DFT results

Within LDA, α-Ga2O3 in R-3c (ε_biax = -3.6% in the (10-10) plane) is found to have a theoretical smallest direct gap of 3.290 eV. Experimentally, unstrained Ga2O3 (α (corundum), R-3c) has a smallest direct gap of 5.3 eV.